Computed values

Crystal & Symmetry & Theory & Softest optical mode frequency at q = 0 (negative if unstable) [cm-1] \\
\hline
MnRh$_{5}$Cu$_{2}$ & I4/mmm, #139 & GGA-PBEsol & 129.3 \\
Fe$_{6}$Co & R$\bar{3}$m, #166 & MEAM (force field) & 138.0 \\
SnGe$_{2}$SeTe$_{2}$ & Cm, #8 & PET-OMat-S (machine-learned potential) & 41.35 \\
Fe$_{4}$Co$_{5}$ & I4/mmm, #139 & PET-OMat-S (machine-learned potential) & 99.05 \\
MnRhCoSi & F$\bar{4}$3m, #216 & MACE-MPA-0 (machine-learned potential) & 191.6 \\
MgAu$_{2}$F$_{8}$ & C2/m, #12 & rVV10 & 20.89 \\
Ti$_{3}$WIr$_{2}$ & P4/mmm, #123 & GGA-PBEsol & 90.09 \\
LaZnAsN & R3m, #160 & GGA-PBEsol & 85.45 \\